crystal	case	method	remark	initial-state Zn 1s binding-energy shift (relative to its element's mean in the defect-free film) [eV]	initial-state Zn 1s binding-energy shift (relative to the same atom without the defect) [eV]
amorphous Ga-Zn oxide (Ga:Zn = 1:1)	Zn atom (bonded to 4 O; 3.85 Å from the defect) at an O vacancy (charge +2; the missing O was bonded to 2 Ga and 1 Zn; nearest metals Zn at 1.5 Å, Ga at 2.1 Å, Ga at 2.9 Å, Zn at 3.1 Å and Ga at 3.3 Å)	r2SCAN	not checked against measurements; a learned potential made the glass; includes a lasting rearrangement of the glass; without the cell's charged background, about 0.2 eV higher per unit of positive charge; with the core hole its sign may differ	1.11	0.06
a-Ga-Zn-O (cation ratio Ga:Zn = 1:5)	Zn atom (with a share of the trapped electrons; neighbours O at 2.01, 2.04 and 2.05 Å; nearest metal Ga at 2.46 Å; 1.75 Å from the defect) at an O vacancy holding one H (charge -1; as H on metal; the missing O was bonded to 1 Ga and 3 Zn; nearest metals Ga at 1.6 Å, Zn at 1.7 Å, Zn at 2.1 Å, Zn at 2.2 Å and Zn at 3.0 Å)	r2SCAN	not checked against measurements; a learned potential made the glass; it may ionize in a larger cell; metals trap two of the electrons, and in HSE06 such forms are almost never as stable as charge +1; without the cell's charged background, about 0.2 eV higher per unit of positive charge; with the core hole its sign may differ	0.29	0.31
a-In-Zn-O (cation ratio In:Zn = 1:2)	Zn atom (bonded to 5 O; 3.70 Å from the defect) at an O vacancy (charge +2; the missing O was bonded to 3 In and 1 Zn; nearest metals In at 2.2 Å, Zn at 2.2 Å, In at 2.5 Å, In at 2.5 Å and Zn at 3.2 Å)	r2SCAN	not checked against measurements; a learned potential made the glass; includes a lasting rearrangement of the glass; without the cell's charged background, about 0.2 eV higher per unit of positive charge; with the core hole its sign may differ	-0.12	0.06
a-Ga-Zn-O (cation ratio Ga:Zn = 1:2)	Zn atom (bonded to 4 O; 3.88 Å from the defect) at an O vacancy holding two H (charge 0; as two H on metals; the missing O was bonded to 1 Ga and 3 Zn; nearest metals Ga at 1.7 Å, Zn at 2.2 Å, Zn at 2.4 Å, Zn at 2.5 Å and Zn at 3.3 Å)	r2SCAN	not checked against measurements; a learned potential made the glass; includes a lasting rearrangement of the glass; with the core hole its sign may differ	0.29	-0.04